First-principles data

Formula  Space group  System  Functional  Remark  Result
PtNi2Ga  I-4m2  -  optB88-vdW  -  N(E) within ~0.2 eV of EF 1.256 states/eV per atom; average Fermi velocity 2.154 10⁵ m/s
(1 0 0)-oriented SnGe4Si surface  I-4m2  8.2 Å film, hydrogen-capped  DFT-r2SCAN  -  calculated minimum direct band gap 1.020 eV
(1 1 0)-oriented La2AsSe surface  P4/mmm  12.1 Å film  r2SCAN+SOC  -  calculated electronic band gap 0.00 eV
Pb5SnS5Te  Cm  -  HSE12s  -  calculated largest gap near EF 1.402 eV; calculated energy of the lowest unoccupied state relative to the highest occupied state 1.402 eV
(11-20)-oriented NiCu3Al3 surface  R3m  6.7 Å film  optPBE-vdW  -  WF 4.61 eV
(1 1 0)-oriented RbSnCl2I surface  P-1  9.2 Å film  DFT-r2SCAN  -  electron affinity 2.77 eV
(0 0 1)-oriented Y5InTe4 surface  I4/m  9.1 Å film  DFT-HSE06  -  WF 3.12 eV
ZrRhAg2  I4/mmm  -  DFT-PBEsol  -  mean atomic volume 16.5 A^3/atom
RbCaCO3F  P-6m2  -  DFT-PBEsol  -  electron effective mass m* 0.56 m₀
La3RhPt2In3  P31m  neutral In_i center, 27-atom cell, from the pure elements  SOGGA  doubtful: it includes the strain energy of another functional's geometry  defect formation enthalpy ΔHf 1.56 eV
L12 NbRu3  -  Zr_Ru center, 1 in 24  DFT-r2SCAN  -  lattice constant a 3.897 Å; average distance from the dopant site to its 12 nearest neighbors 2.853 Å; atomic volume change ΔΩ/Ω0 1.938 %
Ti4MoIr5  P4/mmm  -  DFT-r2SCAN  -  mean atomic volume 14.8 A^3/atom
(1 0 0)-oriented Mg3Zn2 surface  Immm  8.8 Å film  DFT-PBEsol  doubtful  N(E) within ~0.2 eV of EF 0.466 states/eV per atom
Pb2Sn4CdHgTe8  Fmmm  -  SG4  -  mean atomic volume 30.2 A^3/atom
CdHg3ZnSe5  Imm2  neutral v_Hg center (site 1 of 3), 30-atom cell, from the pure elements  DFT (LDA)  doubtful: it includes the strain energy of another functional's geometry  defect formation enthalpy ΔHf 2.61 eV
NiPSe3  R-3  sheet, 1 layer  TM  not the ground state  electron affinity 4.77 eV
(11-20)-oriented TiMoAlC surface  P63mc  7.5 Å film  DFT-HSE06  -  WF 3.60 eV
ZrNi3Ge2  P63/mmc  -  r2SCAN+rVV10  -  N(E) within ~0.4 eV of EF 0.598 states/eV per atom
V3P  Pm-3n  Cl substituting for P, 1 in 8  DFT (LDA)  -  N(E) within ~0.4 eV of EF 0.651 states/eV per atom
AuTe2Cl  Cm  (010) surface, 4.0 Å film  DFT-r2SCAN  -  average nearest-neighbor distance ⟨dNN⟩ 2.517 Å; extent of the slab's atomic coordinates along the surface normal 4.303 Å; smallest interatomic separation 2.319 Å
AlCl3  R-3  sheet, 3 layers  HSE06+D3  -  calculated minimum direct band gap 7.057 eV
Mg9CdAu6  P-31m  far pair  OFR2  doubtful: it includes the strain energy of another functional's geometry  pair binding energy (negative = bound) -0.015 eV
CuAg3Al4O8  R-3m  -  DFT-HSE06  -  mean atomic volume 10.8 A^3/atom
(0 1 0)-oriented CaSn2Te3 surface  Immm  9.4 Å film  DFT-PBEsol  -  E_surf 0.32 J/m2
MnSnSb2O8  Cmmm  -  DFT-PBEsol  not the ground state; without LO-TO splitting  highest phonon wavenumber at q = 0 (without LO–TO splitting) 664 1/cm
Ni6ZnGe  P4/mmm  -  DFT-PBEsol  -  N(E) within ~0.4 eV of EF 1.051 states/eV per atom; electron spin polarization in an energy window around EF -25.07 %; maximum local spin moment 0.252 μB; ΔH_mix relative to Ni3Ge (Pm-3m) and Ni3Zn (Pm-3m) 3.296 meV per atom
TaMoS3Se  Pmc21  two-dimensional crystal, 1 layer  rVV10  -  N(E) within ~0.2 eV of EF 0.459 states/eV per atom
AsP3  P-1  -  rVV10  -  K0 33 GPa
(0 1 0)-oriented ScAsTe surface  Pnma  3.9 Å film  MS1  doubtful: it includes the strain energy of another functional's geometry  E_surf 0.65 J/m2
Cs3RbCd2Pb2  Pm  neutral Cs vacancy (site 3 of 3), 32-atom cell  DFT (LDA)  doubtful  total spin moment ms of the cell 0.202 μB; maximum local spin moment 0.044 μB
Mg9In2Al  P4/mmm  neutral Mg_In center, 48-atom cell, from the pure elements  DFT-r2SCAN  -  defect formation enthalpy ΔHf 0.55 eV
Hf2VSnSe8  P2/m  -  GAM  not the ground state  net magnetic moment μ 0.10 μB per atom